{"compound": "tetragonal CaHfV2O8", "space_group": "I-4m2, tetragonal", "system": "neutral missing oxygen atom (Va_{O}) (site 1 of 2), supercell of 36 atoms", "method": "r²SCAN", "net spin magnetization integrated over the cell [μ_B]": 2, "largest local spin magnetic moment μ_spin [μ_B]": 1.601}
{"compound": "cubic MgZrRhAl", "space_group": "F-43m, cubic", "system": "neutral rhodium on the magnesium site (Rh_{Mg}), supercell of 32 atoms", "method": "HSE", "remark": "doubtful", "net spin magnetization integrated over the cell [μ_B]": 0.250, "largest local spin magnetic moment μ_spin [μ_B]": 0.101}